When rhombohedral In4BP3Sb2 in R3m is calculated with PET-MAD-S 1.6 (machine-learned potential), the lowest q = 0 optical phonon frequency ν_opt (minus sign if imaginary) is 30.29 cm^-1.
When TiCrC2 in P4/mmm is calculated with DFT-LDA (remark: doubtful), the lowest q = 0 optical phonon frequency ν_opt (minus sign if imaginary) is 260.0 cm^-1.
We ran SevenNet-0 (machine-learned potential) on LaLuO3 in I4/mcm and found that its lowest q = 0 optical phonon frequency ν_opt (minus sign if imaginary) is -216.1 cm^-1.
We ran DFT (PBEsol) on trigonal Hg2SSe in P3m1 (-2.4% biaxial strain in the (0001) plane) and found that its lowest q = 0 optical phonon frequency ν_opt (minus sign if imaginary) is 19.37 cm^-1.
We ran PET-OMat-S+D3(BJ) (machine-learned potential) on Al2SeS in P-6m2 (-1.6% biaxial strain in the (0001) plane) and found that its lowest q = 0 optical phonon frequency ν_opt (minus sign if imaginary) is 25.41 cm^-1.
When CsCl-type MgPd in Pm-3m (+3% uniaxial strain along [001], other dimensions held) is calculated with PET-MAD-S 1.6 (machine-learned potential), the lowest q = 0 optical phonon frequency ν_opt (minus sign if imaginary) is 224.1 cm^-1.
We ran DFT (PBEsol) on La2NiZnO6 in R-3 (-1.5% uniaxial strain along [0001]) and found that its lowest q = 0 optical phonon frequency ν_opt (minus sign if imaginary) is 98.23 cm^-1.
We ran vdW-DF-cx on inverse perovskite Ti3InN and found that its lowest q = 0 optical phonon frequency ν_opt (minus sign if imaginary) is 160.9 cm^-1.
When tetragonal Nb2CN in P4/mmm is calculated with PET-OMAD-S (machine-learned potential), the lowest q = 0 optical phonon frequency ν_opt (minus sign if imaginary) is -112.2 cm^-1.
We ran RPBE on cubic perovskite KMgF3 and found that its lowest q = 0 optical phonon frequency ν_opt (minus sign if imaginary) is 130.9 cm^-1.
We ran DFT-LDA on trigonal Sn2GeSi in P3m1 (-0.75% biaxial strain in the (0001) plane) and found that its lowest q = 0 optical phonon frequency ν_opt (minus sign if imaginary) is 44.45 cm^-1.
We ran DFT (PBEsol) on rhombohedral NaAgTa2O6 in R3 and found that its lowest q = 0 optical phonon frequency ν_opt (minus sign if imaginary) is 36.12 cm^-1.
When trigonal Ga2AlP2As in P3m1 is calculated with r2SCAN meta-GGA, the lowest q = 0 optical phonon frequency ν_opt (minus sign if imaginary) is 69.26 cm^-1, the average ε_∞ is 9.143 and the mean long-wavelength refractive index is 3.024.
We ran PET-OMat-S (machine-learned potential) on CaNiCl5 in C2/c and found that its lowest q = 0 optical phonon frequency ν_opt (minus sign if imaginary) is 25.70 cm^-1.
We ran PET-OMat-S (machine-learned potential) on orthorhombic In8SeSTe6 in Cmm2 and found that its lowest q = 0 optical phonon frequency ν_opt (minus sign if imaginary) is -30.45 cm^-1.
When monoclinic Ta4WZr2C7 in Cm is calculated with PET-MAD-S 1.6 (machine-learned potential), the lowest q = 0 optical phonon frequency ν_opt (minus sign if imaginary) is 58.41 cm^-1.
When TiSnS4 in P-3m1 (-1.6% biaxial strain in the (0001) plane) is calculated with PBE+D3(BJ), the lowest q = 0 optical phonon frequency ν_opt (minus sign if imaginary) is 35.00 cm^-1.
When a two-dimensional (2D) nanosheet of InSe is calculated with DFT (PBEsol), the lowest q = 0 optical phonon frequency ν_opt (minus sign if imaginary) is 36.18 cm^-1.
When orthorhombic Ge5Si in Imm2 (+1% biaxial strain in the (001) plane, other dimensions held) is calculated with DFT (PBEsol), the lowest q = 0 optical phonon frequency ν_opt (minus sign if imaginary) is 76.57 cm^-1.
When CuAu-type InGaAs2 is calculated with PET-MAD-S 1.6 (machine-learned potential), the lowest q = 0 optical phonon frequency ν_opt (minus sign if imaginary) is 66.45 cm^-1.
When trigonal In2GaAsSb2 in P3m1 (at 4.5 GPa) is calculated with DFT (PBE), the lowest q = 0 optical phonon frequency ν_opt (minus sign if imaginary) is 26.11 cm^-1.
When hexagonal Zn2SSe in P63mc (+3% biaxial strain in the (0001) plane) is calculated with Stillinger-Weber (force field), the lowest q = 0 optical phonon frequency ν_opt (minus sign if imaginary) is 60.53 cm^-1.
When ZnSe (-1.5% biaxial strain in the (001) plane) is calculated with MACE-MPA-0 (machine-learned potential), the lowest q = 0 optical phonon frequency ν_opt (minus sign if imaginary) is 194.1 cm^-1.
When B2 ScRu (-1.5% uniaxial strain along [110]) is calculated with DFT (PBE), the lowest q = 0 optical phonon frequency ν_opt (minus sign if imaginary) is 204.8 cm^-1.